Simulation summary

compound  space group  system  functional  remark  result
InCrS3  R-3  -  r2SCAN meta-GGA  the magnetic order is undecided  total magnetic moment per atom 0.60 μB/atom
Cs2HgCl4  P21212  -  r2SCAN+rVV10  -  total magnetic moment per atom 0.00 μB/atom
KAu8Ga14 intermetallic  P-3m1, no. 164  -  r2SCAN+rVV10  -  transport spin polarization (negative if minority spins dominate) 0.00 %; rms Fermi velocity 8.12 10⁵ m/s; ħω_p (minimum over directions) 0.80 eV; electron mean free path–resistivity product λρ_0 18.0 10⁻¹⁶ Ω m²; product of bulk resistivity and mean free path along the most favourable axis 12.1 10⁻¹⁶ Ω m²; (ρλ)_max (worst axis) 479.1 10⁻¹⁶ Ω m²
LiWN2  P63/mmc  -  r2SCAN meta-GGA  the magnetic order is undecided  site magnetic moment (max.) 0.16 μ_B; μ_0M_s 0.15 T; abs((N_↑ − N_↓)/(N_↑ + N_↓)) at EF 51 %
Na2Sn2Br3Cl3 (11-26) surface  R3, no. 146  -  r2SCAN+rVV10  -  surface formation energy 0.21 J m-2
niobium vanadium oxide NbV2O3  P4/mmm, no. 123  -  r2SCAN meta-GGA  -  G-modulus 134 GPa; modulus of elasticity in tension 336 GPa
LaFe3IrSb12  R-3  temperature: 300, mass of: La, mass: 232.0  Boltzmann equation in r2SCAN, with La's mass set to 232  -  relative coherence contribution to the lattice thermal conductivity at 300 K (BTE, r2SCAN, one element's mass changed) 5.62 %; Γ_4ph/Γ_total of heat-carrying phonons at 300 K (r2SCAN, BTE, mass of one element changed) 6.1 %; mean free path above which phonons carry half of the heat at 300 K (Boltzmann transport equation, r²SCAN, altered mass for one element) 23.5 nm; lattice thermal conductivity along the a axis at 300 K from the Boltzmann transport equation in r2SCAN with the atomic mass of one element changed 2.74 W/(m K); b-axis lattice thermal conductivity at 300 K (BTE, r2SCAN) with the atomic mass of one element changed 2.74 W/(m K); phonon thermal conductivity in the c direction at 300 K from the BTE with r2SCAN force constants and one element assigned a different mass 2.81 W/(m K)
ScMn2 intermetallic  Cmcm, no. 63  -  r2SCAN meta-GGA  -  site magnetic moment (max.) 3.57 μ_B; μ_0M_s 0.00 T; abs((N_↑ − N_↓)/(N_↑ + N_↓)) at EF 0.00 %
vanadium oxide V2O5  Pnma, no. 62  -  r2SCAN+rVV10  -  G-modulus 36 GPa; modulus of elasticity in tension 88 GPa
barium chromium vanadium oxide BaCr2VO6  C2/m, no. 12  -  r2SCAN+U  -  V/N 12.4 Å³ per atom
TiW3 intermetallic  Immm, no. 71  -  r2SCAN meta-GGA  -  G-modulus 94 GPa; modulus of elasticity in tension 252 GPa
magnesium hafnium zirconium nitride MgHfZrN3  C2/m, no. 12  -  r2SCAN, from the optical spectrum  -  ωp,intra 4.96 eV
Pt4AsS7  P2/m, no. 10  -  r2SCAN meta-GGA  -  total magnetic moment per atom 0.00 μB/atom
LaAg8In3 intermetallic  I4_1/amd, no. 141  -  r2SCAN meta-GGA  -  density 9.00 g cm⁻³; atomisation energy per atom 2.98 eV atom⁻¹; DOS at the Fermi level 0.512 per eV per atom
KCuO2  Cmcm  temperature: 300  r2SCAN+U  -  lattice thermal conductivity along the most conductive direction at 300 K (BTE, r2SCAN+U) 13.27 W/(m K); average κL at 300 K without isotope scattering (r2SCAN+U, phonon BTE) 6.35 W/(m K); r2SCAN+U BTE 4ph share of heat-carrying phonon scattering at T = 300 K 15.0 %; MFP above which phonons contribute half of κL at 300 K from the Boltzmann transport equation with r²SCAN+U 8.4 nm; κph,a (300 K, r2SCAN+U BTE) 2.10 W/(m K); b-axis κL at 300 K from the phonon BTE with r2SCAN+U 3.41 W/(m K)
Cs4ZnGa2SnTe8  P2, no. 3  -  r2SCAN meta-GGA  -  lattice thermal conductivity κa at 300 K from r2SCAN BTE calculations 0.28 W/(m K); lattice thermal conductivity along the b axis at 300 K (BTE, r2SCAN) 0.20 W/(m K); phonon thermal conductivity along the c axis at 300 K from r2SCAN Boltzmann transport calculations 0.64 W/(m K); r2SCAN BTE mean free path Λ50 at 50% thermal conductivity accumulation at 300 K 3.1 nm; κL (avg., isotopically pure, 300 K, r2SCAN-BTE) 0.35 W/(m K); 4-phonon to total scattering rate ratio for heat-carrying modes (phonon BTE, r2SCAN, 300 K) 22.9 %
tin tungsten molybdenum oxide SnWMo2O8  Cm, no. 8  -  r2SCAN meta-GGA  -  compression modulus 202 GPa
Sr2Sc2Ta3Fe2Co2Sb5S2  I-4m2, no. 119  -  r2SCAN meta-GGA  -  theoretical Eg 0.00 eV
Ta2W3Ge2Si8  I4/mmm  -  r2SCAN+rVV10  -  energy relative to competing phases 54 meV per atom; atomisation energy per atom 6.21 eV atom⁻¹; DOS at the Fermi level 0.16 per eV per atom
TiHg2 intermetallic  P-3m1, no. 164  -  optB86b-vdW  -  total magnetic moment per atom 0.00 μB/atom
Li2MgNb4Ru4Ge4  P-42m, no. 111  temperature: 300  r2SCAN meta-GGA  -  LTC in the direction of easiest heat flow at 300 K from the phonon Boltzmann equation at the r2SCAN level 14.09 W/(m K); κL (avg., isotopically pure, 300 K, r2SCAN-BTE) 13.95 W/(m K); 4-phonon to total scattering rate ratio for heat-carrying modes (phonon BTE, r2SCAN, 300 K) 4.1 %; r2SCAN BTE mean free path Λ50 at 50% thermal conductivity accumulation at 300 K 47.8 nm; lattice thermal conductivity κa at 300 K from r2SCAN BTE calculations 12.66 W/(m K); lattice thermal conductivity along the b axis at 300 K (BTE, r2SCAN) 12.66 W/(m K)
Mn3Fe intermetallic  Pmmm, no. 47  -  r2SCAN+DMFT at 600 K with a fixed double counting, paramagnetic, from the conductivity under 0.5 eV  -  plasma energy from the DMFT conductivity integrated up to 0.5 eV 4.67 eV
RaHg intermetallic  Cmcm, no. 63  -  r2SCAN meta-GGA  -  density 8.57 g cm⁻³; energy relative to competing phases 23 meV per atom; atomisation energy per atom 1.45 eV atom⁻¹; DOS at the Fermi level 0.72 per eV per atom
sodium chromium oxide Na7Cr4O8  P-3m1, no. 164  -  r2SCAN meta-GGA  -  site magnetic moment (max.) 2.44 μ_B; μ_0M_s 0.00 T; abs((N_↑ − N_↓)/(N_↑ + N_↓)) at EF 0.00 %; energetic preference for ferromagnetism over the lowest-lying alternative ordering -15 meV per magnetic atom